Computed values

| Formula | Space group | Theory | S–neighbour distance averaged over the 5 closest atoms [Å] |
|---|---|---|---|
| Ge2Mg2S3Te | Cm | HSE06 | 2.657 |